ωB97M-V//ωB97X-D3(BJ) gives AuH(g) + e⁻ → Au⁻(g) + H(g) (remark: not checked against measurements) a thermochemical reaction threshold ΔE(0 K) of 1.08 eV.

CCSD(T)//ωB97X-D3(BJ) predicts that the gas-phase dissociative ionization e⁻ + SnH2(NMe3) → SnH(NMe3)⁺ + H + 2 e⁻ (remark: not checked against measurements) has a thermochemical reaction threshold ΔE(0 K) of 8.61 eV.

ωB97M-V//ωB97X-D3(BJ) predicts that the gas-phase dissociative electron attachment e⁻ + InH2(OEt) → InH(OEt) + H⁻ (remark: not checked against measurements) has a thermochemical reaction threshold ΔE(0 K) of 2.22 eV.

ωB97M-V//ωB97X-D3(BJ) predicts that the process GeBr3I(g) + e⁻ → GeBr2I(g) + Br⁺(g) + 2e⁻ (remark: not checked against measurements) has a thermochemical reaction threshold ΔE(0 K) of 14.63 eV.

ωB97M-V//ωB97X-D3(BJ) gives the gas-phase ion-pair formation e⁻ + GeMe3(Me-amd) → GeMe3⁺ + Me-amd⁻ + e⁻ (Me-amd: N,N'-dimethylacetamidinato) (remark: not checked against measurements) a thermochemical reaction threshold ΔE(0 K) of 7.95 eV.

ωB97M-V//ωB97X-D3(BJ) predicts that the gas-phase dissociative electron attachment e⁻ + BMe(AsH3) → B(AsH3) + CH3⁻ (remark: not checked against measurements; a ground state's spin is unsure) has a thermochemical reaction threshold ΔE(0 K) of 3.83 eV.

ωB97M-V//ωB97X-D3(BJ) gives the gas-phase ion-pair formation e⁻ + La(OMe)3 → La(OMe)2⁺ + OCH3⁻ + e⁻ (remark: not checked against measurements) a thermochemical reaction threshold ΔE(0 K) of 7.91 eV.

r2SCAN-D4//ωB97X-D3(BJ) predicts that the gas-phase electron-impact dissociative ionization e + SnCl3(NC4H8) → SnCl2(NC4H8)⁺ + Cl + 2e (ligand: pyrrolidino) (remark: not checked against measurements) has a thermochemical reaction threshold ΔE(0 K) of 11.10 eV.

B2GP-PLYP-D3(BJ)//ωB97X-D3(BJ) predicts that the gas-phase dissociative ionization e⁻ + GeCl2(SMe2) → GeCl2 + Me2S⁺ + 2 e⁻ (remark: not checked against measurements) has a thermochemical reaction threshold ΔE(0 K) of 9.39 eV.

PBE0-D3(BJ)//ωB97X-D3(BJ) gives the gas-phase dissociative ionization e⁻ + BrNO → NBr⁺ + O + 2 e⁻ (remark: not checked against measurements) a thermochemical reaction threshold ΔE(0 K) of 16.00 eV.

PBE0-D3(BJ)//ωB97X-D3(BJ) predicts that the gas-phase dissociative electron attachment e⁻ + SnMe(OMe)2 → SnMe(OMe)⁻ + OCH3 (remark: not checked against measurements) has a thermochemical reaction threshold ΔE(0 K) of 1.02 eV.

ωB97M-V//ωB97X-D3(BJ) predicts that the gas-phase dissociative electron attachment e⁻ + Mo(MeCp)(CO)2(NO) → Mo(MeCp)(CO)2 + NO⁻ (remark: not checked against measurements) has a thermochemical reaction threshold ΔE(0 K) of 2.98 eV.

CCSD(T)//ωB97X-D3(BJ) gives O atom elimination from PbOCl2 upon gas-phase electron capture to leave the PbCl2⁻ anion (remark: not checked against measurements) a thermochemical reaction threshold ΔE(0 K) of -0.76 eV.

CCSD(T)//ωB97X-D3(BJ) gives the gas-phase dissociative ionization e⁻ + RuI3 → RuI2 + I⁺ + 2 e⁻ (remark: not checked against measurements; includes a large, rough spin-orbit shift) a thermochemical reaction threshold ΔE(0 K) of 11.88 eV.

CCSD(T)//ωB97X-D3(BJ) gives SnH(g) + e⁻ → Sn⁻(g) + H(g) (remark: not checked against measurements) a thermochemical reaction threshold ΔE(0 K) of 1.28 eV.

ωB97M-V//ωB97X-D3(BJ) gives the gas-phase dissociative ionization e⁻ + Ni(OMe)2 → Ni(OMe) + OCH3⁺ (rearranged) + 2 e⁻ (remark: not checked against measurements) a thermochemical reaction threshold ΔE(0 K) of 10.75 eV.

PBE0-D3(BJ)//ωB97X-D3(BJ) predicts that the gas-phase dissociative ionization e⁻ + AsH2(OtBu) → AsH2⁺ + OtBu + 2 e⁻ (remark: not checked against measurements) has a thermochemical reaction threshold ΔE(0 K) of 12.16 eV.

PBE0-D3(BJ)//ωB97X-D3(BJ) predicts that the gas-phase DEA pathway of Co(CO)3 with Co(CO)2⁻ as the ionic fragment and CO as the neutral fragment (remark: not checked against measurements; a ground state's spin is unsure) has a thermochemical reaction threshold ΔE(0 K) of 0.55 eV.

r2SCAN-D4//ωB97X-D3(BJ) gives the gas-phase electron-impact dissociative ionization e + COBr2 → COBr⁺ + Br + 2e (remark: not checked against measurements) a thermochemical reaction threshold ΔE(0 K) of 10.91 eV.

ωB97M-V//ωB97X-D3(BJ) gives the gas-phase dissociative ionization e⁻ + Ga(SiMe3)Cl2 → GaCl2 + SiMe3⁺ + 2 e⁻ (remark: not checked against measurements) a thermochemical reaction threshold ΔE(0 K) of 9.24 eV.

PBE0-D3(BJ)//ωB97X-D3(BJ) predicts that the electron-induced dipolar dissociation of gaseous GeCl(NH2) into Cl⁻ and Ge(NH2)⁺ (remark: not checked against measurements) has a thermochemical reaction threshold ΔE(0 K) of 7.54 eV.

CCSD(T)//ωB97X-D3(BJ) predicts that the gas-phase ion-pair formation e⁻ + AlH(OEt) → Al(OEt)⁺ + H⁻ + e⁻ (remark: not checked against measurements) has a thermochemical reaction threshold ΔE(0 K) of 9.35 eV.

B2GP-PLYP-D3(BJ)//ωB97X-D3(BJ) gives the gas-phase electron-impact dissociative ionization e + MnO2F → MnO2⁺ + F + 2e (remark: not checked against measurements; the double hybrid and the other functionals disagree; a ground state's spin is unsure; spin-contaminated; an electronic state is unsure) a thermochemical reaction threshold ΔE(0 K) of 16.49 eV.

r2SCAN-D4//ωB97X-D3(BJ) gives the gas-phase dissociative ionization e⁻ + AlMe3(SMe2) → AlMe2(SMe2) + CH3⁺ + 2 e⁻ (remark: not checked against measurements) a thermochemical reaction threshold ΔE(0 K) of 13.44 eV.

CCSD(T)//ωB97X-D3(BJ) gives the dissociative (e,2e) ionization of gas-phase MoF4(NH2) to NH2⁺ and neutral MoF4 (remark: not checked against measurements; some of this molecule's thresholds have a large triples correction) a thermochemical reaction threshold ΔE(0 K) of 14.20 eV.

ωB97M-V//ωB97X-D3(BJ) predicts that e + Sb(OH)3 → OH + Sb(OH)2+ + 2e (dissociative ionization, gas phase) (remark: not checked against measurements) has a thermochemical reaction threshold ΔE(0 K) of 11.22 eV.

r2SCAN-D4//ωB97X-D3(BJ) gives the gas-phase dissociative ionization e⁻ + Sn(allyl)Me3 → SnMe3 + allyl⁺ + 2 e⁻ (remark: not checked against measurements) a thermochemical reaction threshold ΔE(0 K) of 10.32 eV.

ωB97M-V//ωB97X-D3(BJ) gives the gas-phase dissociative ionization e⁻ + SnH(NH2)2 → Sn(NH2)2 + H⁺ + 2 e⁻ (remark: not checked against measurements) a thermochemical reaction threshold ΔE(0 K) of 14.50 eV.

B2GP-PLYP-D3(BJ)//ωB97X-D3(BJ) predicts that the gas-phase dissociative electron attachment e⁻ + SnMe3(OMe) → SnMe2(OMe) + CH3⁻ (remark: not checked against measurements) has a thermochemical reaction threshold ΔE(0 K) of 2.92 eV.

CCSD(T)//ωB97X-D3(BJ) predicts that the process CHF2CHF2(g) + e⁻ → CHF2CHF(g) + F⁺(g) + 2e⁻ (parent molecule: 1,1,2,2-tetrafluoroethane) has a thermochemical reaction threshold ΔE(0 K) of 22.42 eV.

PBE0-D3(BJ)//ωB97X-D3(BJ) gives the electron-induced dipolar dissociation of gaseous TiBr3 into Br⁻ and TiBr2⁺ (remark: not checked against measurements) a thermochemical reaction threshold ΔE(0 K) of 8.47 eV.

PBE0-D3(BJ)//ωB97X-D3(BJ) predicts that the gas-phase DEA pathway of Rh(SiH3)(CO) with Rh(CO)⁻ as the ionic fragment and SiH3 as the neutral fragment (remark: not checked against measurements) has a thermochemical reaction threshold ΔE(0 K) of 1.64 eV.